crystal	symmetry	system	method	remark	result
O migration along the hcp Ru (11-24)[1-100] symmetric tilt GB	-	-	PBEsol	the same calculation in r2SCAN missed its lab check	energy barrier for interstitial oxygen migration parallel to [1-100] 1.37 eV; energy barrier for interstitial oxygen migration parallel to [22-4-3] 1.37 eV
arsenic-doped diamond (Fd-3m, 1.56% of C sites substituted, 2.8×10²¹ cm⁻³)	-	periodic array of neutral dopants, at the undoped r2SCAN lattice, no spin-orbit coupling	TASK on r2SCAN geometries	not checked against measurements	Ω_cell × rms electron–dopant matrix element Mkk′ for k and k′ 0.88 Å⁻¹ apart at 0.00 eV from the band edge 38 eV Å³
BP (F-43m) with 6.25% of the P atoms replaced by Ge (2.7×10²¹ cm⁻³)	-	periodic array of neutral dopants, at the undoped r2SCAN lattice, no spin-orbit coupling	HSE06 on r2SCAN geometries	not checked against measurements	band velocity at the Fermi surface normalized to the undoped band's (corrected for the dopant array's band folding) 1; Fermi-surface spectral weight of the unfolded band 75 %; germanium admixture in the band at the Fermi energy 11 %; host band weight on the substitution site before doping (at the Fermi surface) 3.6 %
amorphous In-Ga-Zn-O (In:Ga:Zn = 10:1:1)	-	O atom (neighbours Ga at 1.84 Å (which has 4 O), In at 2.05 Å (6 O), In at 2.10 Å (5 O); 3.77 Å from the defect) at interstitial H (charge -1; as H on metal; nearest metals Zn at 1.9 Å, Ga at 2.0 Å, In at 2.1 Å, In at 3.1 Å and In at 3.1 Å)	HSE06 on r2SCAN geometries	such values missed their lab check; a learned potential made the glass; usually not the lowest form at this charge	¹⁷O NMR quadrupolar coupling parameter C_Q 4.70 MHz; asymmetry parameter η of the electric field gradient tensor 0.38
OH-covered a-SiO2 with 4.1 OH nm⁻²	-	reaction O-H* + O-SnCl3* → (O)2SnCl2* + HCl (later ligand exchange; following O-H* + SnCl4 → O-SnCl3* + HCl; the grafted Sn is bonded to one O and one OH of the surface), 1.45 nm² cell	HSE06-D3(BJ)//r2SCAN+rVV10	not checked against measurements; one patch of a glass that a learned potential made	ΔE to the non-interacting products (reaction energy) 0.88 eV; energy of reaction to the adsorbed products (desorption not included) 0.49 eV; desorption energy of the gaseous product 0.39 eV
MoC	P-6m2	Ga migration by the vacancy mechanism, on C's site, paired with a vacancy of C	r2SCAN	not checked against measurements	solute–vacancy binding enthalpy at 0 K (positive when the pair is bound) 0.33 eV
amorphous In-Ga-O with In:Ga = 1:2	-	O atom (bonded to 2 Ga at 1.83 Å), defect-free, quenched sample 7	r2SCAN with semicore states	such values missed their lab check; a learned potential made the glass	¹⁷O NMR quadrupolar coupling parameter C_Q 4.79 MHz
α-Ga2O3 (R-3c) with a 3.12% Nb fraction on the Ga sublattice (1.3×10²¹ cm⁻³)	-	periodic array of neutral dopants, at the undoped r2SCAN lattice, no spin-orbit coupling	TASK on r2SCAN geometries	not checked against measurements	average energy of the next-to-lowest minority-spin Nb d band within the conduction band, from the valence band edge 7.33 eV; lower edge of the second-lowest minority-spin Nb d band in the conduction band relative to the VBM 7.20 eV; top of the second-lowest minority-spin Nb d state within the conduction band, measured from the VBM 7.42 eV; occupation of the second-lowest Nb-d state within the conduction band (minority-spin channel) 0.0 %; Nb weight of the second-lowest minority-spin Nb d state in the conduction band 64 %
cubic TaC	Fm-3m	vacancy-assisted iron migration, on Ta's site, paired with a vacancy of Ta	PBEsol on r2SCAN geometries	the same calculation in r2SCAN missed its lab check	extrinsic diffusion activation energy (fixed vacancy concentration) 4.48 eV
zinc-blende InP	F-43m	O on P's site next to O on P's site, charge +1, spin 1/2, about Cs symmetry, nucleus: P with 4 In at 2.55 to 2.58 Å, 6.14 Å from the atom with the most spin	DD-PBE0 on HSE06 geometries	this charge is never the stable one	site spin magnetisation (Voronoi-cell integration) 0.010 electrons
Ge	Fd-3m	ordered alloy with P substituting for 1 of 16 Ge atoms, neutral Ge15P cell of symmetry F-43m, in shear on (111) along [11-2], other stresses relaxed	r2SCAN	-	d(Ge–Ge) (most elongated Ge–Ge bond, shear strain γ = 0%) 2.468 Å; d(Ge–Ge) (most elongated Ge–Ge bond, shear strain γ = 1.4%) 2.472 Å; d(Ge–Ge) (most elongated Ge–Ge bond, shear strain γ = 3.5%) 2.477 Å; d(Ge–Ge) (most elongated Ge–Ge bond, shear strain γ = 7%) 2.485 Å; d(Ge–Ge) (most elongated Ge–Ge bond, shear strain γ = 10.5%) 2.492 Å; d(Ge–Ge) (most elongated Ge–Ge bond, shear strain γ = 14%) 2.498 Å
gaseous GeMe3(CH2tBu)	-	name: trimethyl(neopentyl)germane	binary-encounter-Bethe (BEB) theory on G0W0 levels//ωB97X-D3(BJ)	this method missed its lab check	peak electron-impact total ionization cross section (TICS) 28.5 Å²
α-Al2O3	R-3c	Mg on Al's site next to N on O's site, charge +1, spin 1/2, about C1 symmetry, nucleus: O with 4 Al at 1.83 to 2.00 Å, 2.44 Å from the atom with the most spin	r2SCAN on HSE06 geometries	-	CQ(¹⁷O) 2.59 MHz; site spin magnetisation (Voronoi-cell integration) 0.047 electrons
oxidation of the Si–H bond in the silicon cluster model Si(SiH3)2(OH)–H by ClO⁻ in aqueous solution	-	3 further explicit waters, etchant at 1 mol/L, multistep oxidation	ωB97M-V/SMD//B3LYP-D4	this method missed its lab check; the change with temperature is unreliable; only the oxidant's O transfer was searched, and its Cl transfer may be much faster	free energy of activation ΔG_act (80 °C, max. rise from reactants or any prior minimum) 82.0 kJ mol⁻¹; log10 of the pseudo-first-order Eyring rate constant per bond in s⁻¹ at 80 °C and 1 mol/L etchant 0.7
gas-phase ion-pair formation e⁻ + HfF2(NMe2)2 → HfF2(NMe2)⁻ + NMe2⁺ (rearranged) + e⁻	-	-	PBE0-D3(BJ)//ωB97X-D3(BJ)	not checked against measurements	thermodynamic threshold energy at 0 K 9.12 eV
Cr at the Cu(111)/bcc Ta(110) coincidence interface	-	one solute atom per 0.78 nm², matched at 14:10 surface cells, rotated by 10.2°, Ta strained by 3.1% and -2.7%	RPBE	not checked against measurements; an idealized interface, with no sites tried inside the Ta	minimum segregation energy over all sites, relative to a substitutional site in bulk Cu (negative if bound) -0.26 eV